formula; case; functional; remark; result
hydroxylated monoclinic ZrO2(-111), with 4.5 bridging OH per nm², carrying the product of O-H* + MoO2(acac)2 → O-MoO2(acac)* + Hacac; H2 adsorbed, in-plane cell area 1.33 nm²; transition-state theory on r²SCAN+rVV10; not checked against measurements; "Arrhenius activation energy of molecular desorption (250 °C) 0.08 eV; log10 of the prefactor of molecular desorption in s⁻¹ (250 °C) 13.7; log10 of the rate constant of molecular desorption in s⁻¹ (150 °C) 12.7; log10 of the rate constant of molecular desorption in s⁻¹ (250 °C) 12.9; log10 of the rate constant of molecular desorption in s⁻¹ (350 °C) 13.1; log10 of the rate constant of molecular desorption in s⁻¹ (450 °C) 13.1"
clean (110) facet of W; "tricarbonyl(cycloheptatriene)molybdenum adsorbed on a full inhibitor layer of aniline (bound by aniline → C6H6N* + ½ H2; 2.7 per nm²), in-plane cell area 1.48 nm²"; transition-state theory on r²SCAN+rVV10; "not checked against measurements; with estimated vibrations"; "Arrhenius activation energy of molecular desorption (250 °C) 0.65 eV; log10 of the prefactor of molecular desorption in s⁻¹ (250 °C) 17.9; log10 of the rate constant of molecular desorption in s⁻¹ (150 °C) 10.1; log10 of the rate constant of molecular desorption in s⁻¹ (250 °C) 11.6; log10 of the rate constant of molecular desorption in s⁻¹ (350 °C) 12.6"
amorphous Si2N2O with 1.7 NH2, 3.4 OH and 3.4 NH per nm²; "bis(ethylcyclopentadienyl)ruthenium adsorbed on a full inhibitor layer of (dimethylamino)trimethylsilane (bound by SiMe3(NMe2) + H* → SiC3H9* + C2H7N; 2.5 per nm²), less one molecule per cell,, 1.18 nm² cell"; transition-state theory on r²SCAN+rVV10; "not checked against measurements; one patch of a glass that a learned potential made; the slab has a lower form; with estimated vibrations"; "Arrhenius activation energy of molecular desorption (250 °C) 0.67 eV; log10 of the prefactor of molecular desorption in s⁻¹ (250 °C) 18.2; log10 of the rate constant of molecular desorption in s⁻¹ (150 °C) 10.3; log10 of the rate constant of molecular desorption in s⁻¹ (250 °C) 11.8; log10 of the rate constant of molecular desorption in s⁻¹ (350 °C) 12.8"
bare cubic TaN(100), distorted; "pentakis(dimethylamido)tantalum adsorbed on a full inhibitor layer of bis(dimethylamino)dimethylsilane (bound by SiMe2(NMe2)2 → SiC4H12N* + C2H6N*; 1.3 per nm²), less one molecule per cell,, in-plane cell area 1.54 nm²"; transition-state theory on rev-vdW-DF2//r²SCAN+rVV10; "not checked against measurements; its electronic state is in doubt; the ideal slab's distortion is peculiar to this cell; with estimated vibrations"; "Arrhenius activation energy of molecular desorption (250 °C) 1.37 eV; log10 of the rate constant of molecular desorption in s⁻¹ (150 °C) 6.1; log10 of the rate constant of molecular desorption in s⁻¹ (250 °C) 9.3; log10 of the rate constant of molecular desorption in s⁻¹ (350 °C) 11.4"
amorphous Ta2O5 with 4.7 OH per square nanometre, following O-H* + MoO2Br2 → O-MoO2Br* + HBr; H2 adsorbed, in-plane cell area 1.27 nm²; transition-state theory on rev-vdW-DF2//r²SCAN+rVV10; "not checked against measurements; one patch of a glass that a learned potential made; the precursor's own reaction is doubtful; the reference surface relaxed to a lower form; the slab has a lower form"; "Arrhenius activation energy of molecular desorption (250 °C) 0.01 eV; log10 of the rate constant of molecular desorption in s⁻¹ (150 °C) 12.3; log10 of the rate constant of molecular desorption in s⁻¹ (250 °C) 12.4; log10 of the rate constant of molecular desorption in s⁻¹ (350 °C) 12.4; log10 of the rate constant of molecular desorption in s⁻¹ (450 °C) 12.3"
amorphous Al2O3 with 7.2 F per nm²; tetrakis(tert-butoxo)hafnium adsorbed, 2.22 nm² cell; transition-state theory on HSE06-D3(BJ)//r²SCAN+rVV10; "not checked against measurements; includes a rearrangement of the surface; one patch of a glass that a learned potential made; the slab has a lower form"; "Arrhenius activation energy of molecular desorption (250 °C) 2.59 eV; log10 of the rate constant of molecular desorption in s⁻¹ (150 °C) -7.3; log10 of the rate constant of molecular desorption in s⁻¹ (250 °C) -1.3; log10 of the rate constant of molecular desorption in s⁻¹ (350 °C) 2.7; log10 of the rate constant of molecular desorption in s⁻¹ (450 °C) 5.5"
bare Rh(111); RuO4 adsorbed, 0.99 nm² cell; transition-state theory on optB88-vdW//r²SCAN+rVV10; "not checked against measurements; a bond of the adsorbed molecule is much longer than in the gas; its electronic state is in doubt; r2SCAN+rVV10's magnetism here may be an artefact"; "Arrhenius activation energy of molecular desorption (250 °C) 2.73 eV; log10 of the rate constant of molecular desorption in s⁻¹ (150 °C) -15.4; log10 of the rate constant of molecular desorption in s⁻¹ (250 °C) -9.2; log10 of the rate constant of molecular desorption in s⁻¹ (350 °C) -5.0; log10 of the rate constant of molecular desorption in s⁻¹ (450 °C) -2.0"
bare TiN(100); "bis(ethylcyclopentadienyl)ruthenium adsorbed on a full inhibitor layer of pentanenitrile (bound by BuCN → C5H8N* + ½ H2; 2.8 per nm²), less one molecule per cell,, 1.78 nm² cell"; transition-state theory on optB88-vdW//r²SCAN+rVV10; "not checked against measurements; its electronic state is in doubt; with estimated vibrations"; "Arrhenius activation energy of molecular desorption (250 °C) 1.50 eV; log10 of the rate constant of molecular desorption in s⁻¹ (150 °C) 0.4; log10 of the rate constant of molecular desorption in s⁻¹ (250 °C) 3.8; log10 of the rate constant of molecular desorption in s⁻¹ (350 °C) 6.1"